{"formula": "cubic BTO", "case": "uniaxial strain ∥ [110]: +0.5%", "xc": "PET-MAD-S 1.6 (machine-learned potential)", "strain energy [meV per atom]": 0.287, "longitudinal stress in uniaxial tension (+) or compression (−) [GPa]": 1.429}